First-principles data

When atomic H adsorbed on Al-terminated RuAl(100) precovered with 11.2 H per nm² (1.61 nm² cell) is calculated with rev-vdW-DF2, the shortest bond from adsorbate H to surface Al is 1.59 Å.
When atomic H adsorbed on Al-terminated γ-TiAl(110) precovered with 13.9 N per nm² (1.37 nm² cell) is calculated with rev-vdW-DF2 (remark: the surface itself rearranges; the layer has a lower arrangement that the search missed; may include a further rebuilding of the surface), the shortest bond from adsorbate H to surface Al is 1.76 Å.
We ran rev-vdW-DF2 on an atom of hydrogen bound to the aluminum-terminated (110) face of Al₃Ti already covered with 3.6 CH₃CH(CH₃)O units per square nanometer (1.4 nm² cell) and found that its shortest bond from adsorbate H to surface Al is 1.80 Å and its shortest bond from adsorbate H to surface Ti is 1.88 Å.